First-principles data

When an O atom (neighbours Ga at 1.90 Å (which has 4 O), Ga at 2.06 Å (5 O), Ga at 2.09 Å (5 O), In at 2.32 Å (6 O); 2.08 Å from the defect) at an O vacancy holding one H (charge +1; as H on metal; the missing O was bonded to 1 In and 3 Ga; nearest metals Ga at 2.1 Å, Ga at 2.1 Å, In at 2.2 Å, Ga at 2.4 Å and Ga at 3.2 Å) in amorphous ternary oxide containing indium and gallium in a mole ratio of 1 to 2 is calculated with r2SCAN (remark: not checked against measurements; a learned potential made the glass; without the cell's charged background, about 0.2 eV higher per unit of positive charge; with the core hole its sign may differ), the O 1s binding energy shift in the initial-state approximation, relative to the O mean in the pristine film is 1.07 eV and the initial-state O 1s core-level binding energy shift relative to the same atom in the defect-free structure is 0.67 eV.
We ran BEEF-vdW on rescaled rev-vdW-DF2 geometries on outward hopping of atomic H at the Rh(111) facet (the most weakly bound atom of an adsorbed layer of 10.6 H atoms/nm² (6 per cell), with the others left on the surface, from its most stable site up to 2.15 Å deep to that on the surface) (remark: not checked against measurements) and found that its overall energy barrier without zero-point correction is 0.13 eV.
We ran HSE06-D3(BJ)//r2SCAN+rVV10 on the etch reaction NiCl2(s) + DME(g) → NiCl2(DME)(g) (DME = 1,2-dimethoxyethane) of NiCl2(s) [R-3m] (remark: only r2SCAN+rVV10 has a lab check's verdict) and found that its total reaction energy per atom removed is 1.20 eV.
We ran PBEsol on tetragonal Pd5GaP [P4/mmm] (r2SCAN structure) (remark: the lattice has imaginary phonons at 295 K in one or more functionals) and found that its Fermi velocity averaged over the Fermi surface is 7.09 ×10⁵ m/s.
We ran r2SCAN-D4//ωB97X-D3(BJ) on Cl atom elimination from NiOCl upon gas-phase electron capture to leave the NiO⁻ anion (remark: not checked against measurements; a ground state's spin is unsure) and found that its thermodynamic threshold energy at 0 K is 2.29 eV.
We ran LC-ωPBE-D3(BJ)/SMD//B3LYP-D4 on the H3PO4-aided reaction of Si(NHSiH3)2(NH2)-NHSiH3 (SiN cluster model) with liquid water to break the Si-N bond (3 further explicit waters, etchant at 1 mol/L, associative path) (remark: this method missed its lab check) and found that its ΔG(separated reactants → reactant complex) at 25 °C is -4.2 kJ mol⁻¹, its G_rel of the 1st TS (forming Si–O bond, 25 °C, zero at separated reactants) is 30.9 kJ mol⁻¹, its Gibbs free energy of the first intermediate (adduct) relative to the separated reactants at 25 °C is 12.6 kJ mol⁻¹, its G_rel of the 2nd TS (2 H transfers, T = 25 °C, zero at isolated reactants) is 18.8 kJ mol⁻¹, its Gibbs free energy change from the separated reactants to the second intermediate, an adduct, at 25 °C is -16.1 kJ mol⁻¹ and its G(TS3, Si-N breaking) − ΣG(isolated reactants) at 25 °C is -7.8 kJ mol⁻¹.
When antipolar orthorhombic (Pbca) Hf0.5Zr0.5O2 where Al occupies 6.25% of the cation sites and the O sublattice has 1.56% compensating and 3.12% uncompensated vacancies (stress-free, one quasi-random Hf15Zr15Al2O61 cell) is calculated with r2SCAN (remark: not checked against measurements), the smallest of the three pseudocubic lattice parameters is 5.012 Å, the second-longest pseudocubic lattice parameter is 5.055 Å and the length of the longest pseudocubic cell edge is 5.206 Å.
When the gas-phase ion-pair formation e⁻ + WHCl5 → WCl5⁺ + H⁻ + e⁻ is calculated with PBE0-D3(BJ)//ωB97X-D3(BJ) (remark: not checked against measurements), the thermodynamic threshold energy at 0 K is 9.27 eV.
When a-Al2O3/a-InGa3Zn2O8 interface with a nearby oxygen vacancy (2.6 Å into the amorphous InGa3Zn2O8 from interface 1, at a site bonded to 1 Ga + 2 Zn) is calculated with HISS (remark: one site in one model; a metastable level in HSE06; the same calculation in HSE06 missed its lab check), the E_t − E_v (+1/0), a-InGa3Zn2O8 is 2.62 eV.
When CCHCHC on the mixed nitrogen/titanium-terminated TiN (100) surface is calculated with r2SCAN+rVV10//rev-vdW-DF2 (remark: the same calculation in rev-vdW-DF2 missed its lab check), the formation energy relative to CH4(g) and H2(g) is 7.56 eV.
When the reaction Si-N + HF → Si-F + H-N of one molecule with one Si-N bond in Si44N62H26 model of a-SiN:H with 20% hydrogen content (mean over 3 typical bonds) is calculated with r2SCAN+rVV10 (remark: barely checked against measurements; the glass is a bond-switching model; probably about 0.2 eV too low, to judge by coupled cluster on molecules; many such bonds gave no path; at some sites the attacked bond doesn't fully break; at some sites a higher saddle may lie on the way), the transition-state energy relative to the gas-phase molecule and pristine glass is 0.71 eV and the activation energy relative to the molecule's lowest-energy state next to the bond is 1.00 eV.
When the etch step (*O)SiF3 + HF(g) + HF(g) → *OH + HF(g) + SiF4(g) (HF breaking the last Si-O back bond, with a second HF as the proton's relay; once the site has reacted with 1 HF) on α-quartz SiO2(0001) with 9.7 F per nm² (1.44 nm² cell) is calculated with r2SCAN+rVV10 (remark: not checked against measurements), the overall reaction energy (isolated reactants to isolated products) is -0.09 eV, the final-state energy relative to the separated reactants (products still adsorbed) is -1.06 eV and the energy change on desorption of both gaseous product molecules is 0.97 eV.
We ran rev-vdW-DF2 on r2SCAN+rVV10 geometries on In (single atom) / free-standing pristine 1L 1H-WSe2 (remark: not checked against measurements) and found that its barrier to cross the sheet from its landing position is 5.52 eV.
We ran harmonic transition-state theory on RPBE//rev-vdW-DF2 on the step in which adsorbed CH3NC(CH3)NC and adsorbed O react to give adsorbed CH2NC(CH3)NC and adsorbed OH on Ru(0001) and found that its log10(k_f/s⁻¹) at 200 °C, per site at unit coverages is -1.7, its log10(k_f/s⁻¹) at 300 °C, per site at unit coverages is 0.9, its log10(k_f/s⁻¹) at 400 °C, per site at unit coverages is 2.6 and its log₁₀(k_−1/s⁻¹), reverse step, per site with θ = 1 for each reacting adsorbate, T = 300 °C is 4.5.
We ran CCSD(T)//ωB97X-D3(BJ) on the reaction C2H4(g) → C2H3(g) + H(g) (parent molecule: ethylene) (remark: not checked against measurements) and found that its BDE at 0 K is 4.70 eV.
We ran r2SCAN-D4//PBE0-D3(BJ) on the gas-phase reaction Zr(NHiPr)(NMe2)3 → Zr(NH2)(NMe2)3 + propene (remark: not checked against measurements) and found that its single-step barrier height in enthalpy at 298 K is 266.5 kJ mol⁻¹.
We ran HSE06 ΔSCF on r2SCAN+rVV10 geometries on a C atom (bonded to 2 H and 2 C; C-C 1.52 Å) of gaseous butylphosphonic acid (BuPO3H2) (isolated molecule) and found that its binding energy E_b of the carbon 1s level with respect to the vacuum level on a scale anchored to one measured peak is 290.74 eV and its C 1s binding energy shift relative to C bonded to 4 H in gas-phase CH4 is -0.10 eV.
We ran RPBE//rev-vdW-DF2 on hexagonal Zr5Al4 [P6_3/mcm] and found that its enthalpy of formation at 298 K (harmonic approximation) is -0.415 eV atom⁻¹.
We ran rev-vdW-DF2 on Sn(NMe2)4 adsorbed on bare RuAl(110) (coverage 1.00 per nm², reacted: split into SnC6H18N3 (on Al and Ru) and C2H6N (on Al and Ru), 1 Sn-N bond opened) (remark: the same calculation in r2SCAN+rVV10 missed its lab check; other products may be lower) and found that its reactive adsorption energy from the gas (negative if exothermic) is -3.95 eV.
When Ga-site Si in β-Ga2O3 (tetrahedral Ga site, charge +1, no free-carrier scattering, 1e20 defects/cm³) is calculated with PBEsol (partly with r2SCAN force constants) + T-matrix and Boltzmann transport (remark: the same calculation in r2SCAN missed its lab check on dopants that give free carriers; the defect's scattering is probably a little low; the longest shear waves are probably too slow), the mean phonon-defect scattering rate at 1 THz (force-constant perturbation only) is 0.13 ns⁻¹.
When gaseous Te(OMe)⁺ (triplet, cation of: methoxotellurium) is calculated with ωB97M-V//ωB97X-D3(BJ) (remark: the singlet is spin-contaminated, so the true gap is probably about twice this), the singlet energy relative to the triplet (without ZPE) is 0.25 eV.
We ran ωB97M-V/SMD//B3LYP-D4 on the aqueous cleavage of the Si-O bond of Si((CH2)3NH2)(OH)2-OSiH3 (a cluster model of a low-k film or a silane's monolayer) by HF with H3O⁺ (3 further explicit waters, etchant at 1 mol/L, its parts already together, associative path) (remark: this method missed its lab check) and found that its activation free energy at 25 °C (largest rise from the reactants or any earlier minimum) is 43.9 kJ mol⁻¹ and its log10 k (Eyring, per bond, k in s⁻¹, 25 °C, 1 M preassociated etchant) is 5.1.
We ran rev-vdW-DF2//r2SCAN+rVV10 on the reaction Zr* + 4 F* + 4 CH4(g) → Zr vacancy + Zr(CH3)4(g) + 4 HF(g) at a top Zr atom (originally bonded to 6 F) on β-ZrF4(100) slab (1.54 nm² cell) (remark: r2SCAN+rVV10 missed its lab check on which materials etch) and found that its total reaction energy per atom removed is 12.38 eV.
We ran B2GP-PLYP-D3(BJ)//ωB97X-D3(BJ) on the gas-phase dissociation ScCl3 → ScCl2 + Cl (remark: not checked against measurements) and found that its BDE at 0 K is 5.31 eV.